Within PBE+D3(BJ), cadmium chloride (space group P-3m1, #164) is found to have a ΔE relative to R-3m of 0.12 meV atom⁻¹. Within DFT (PBEsol), ordered Hf0.5Zr0.5O2 (space group P2_1/c, #14) is found to have a ΔE relative to R-3m of 9.52 meV atom⁻¹. zinc-blende Si0.5Ge0.5 (space group F-43m, #216) was studied in SevenNet-0 (machine-learned potential), where its ΔE relative to R-3m equals 1.64 meV atom⁻¹. ordered Mg0.75Zn0.25O (space group Cmmm, #65) was studied in revPBE+U+D3(BJ)-ATM, where its ΔE relative to R-3m equals -2.24 meV atom⁻¹.